First-principles data

Ga2AlN3 (gallium aluminum nitride) (space group P3m1), (11-20)-oriented surface, t_film = 4.7 Å / PBEsol / IP: 5.49 eV
InAl4Sb5 (space group Cm), Ge substituting for Sb (site 2 of 5), 1 in 15 / r²SCAN / unit-cell edge length a: 7.623 Å / unit cell dimension b: 4.404 Å / c-axis length: 18.15 Å / mean dopant–neighbour distance over the 4 closest atoms: 2.492 Å / ΔV/V (per-atom volumes): -1.544 %